| formula | case | method | remark | lowest removal energy found among the sites, with any ligands supplied by the surface [eV] |
|---|---|---|---|---|
| monolayer F-terminated Si(111) (one F per top Si atom) after uptake of a further 3.5 F atoms per nm² | removal of one surface atom as SiF4(g), surface area of 1.15 nm² per cell | rev-vdW-DF2//r²SCAN+rVV10 | not checked against measurements; a rebuilt layer, which a real surface needn't reach; an upper bound | 1.94 |
| HF-modified AlN(0001) (8.0 HF adsorbed per nm², top Al initially 75% OH-capped and 25% H2O-capped) | removal of one surface atom as AlF3(g), surface area of 1.00 nm² per cell | RPBE//r²SCAN+rVV10 | not checked against measurements; a rebuilt layer, which a real surface needn't reach; an upper bound; the polar slab has an unscreened field; the starting surface has a lower form | 2.95 |
| 4H-SiC(0001)–H (one H per topmost Si) after Cl substitution at 12.2 sites per nm² | removal of one surface atom as CCl4(g), surface area of 0.98 nm² per cell | RPBE//r²SCAN+rVV10 | not checked against measurements; a rebuilt layer, which a real surface needn't reach; an upper bound; on the hexagonally stacked one of this polytype's two terraces | 7.55 |
| initially bare Si0.5Ge0.5(100)-p(2×2) with buckled dimers after adsorption of 9.8 Br per nm² | removal of one surface atom as SiBr3(g), surface area of 1.23 nm² per cell | rev-vdW-DF2//r²SCAN+rVV10 | not checked against measurements; a rebuilt layer, which a real surface needn't reach; an upper bound; one random arrangement of the alloy | 2.49 |